LDA predicts that Mg-doped wurtzite ZnO with Mg on 58.3% of cation sites (unstressed single-domain crystal, disorder represented by a single Mg28Zn20O48 quasirandom cell) (remark: the same calculation in r2SCAN+rVV10 missed its lab check) has a piezoelectric tensor component d33 of 20.0 pm/V, a piezoelectric tensor component d31 of -8.7 pm/V, a piezoelectric tensor component d15 of -9.9 pm/V and a d33,f with in-plane substrate clamping, along c of 9.20 pm/V.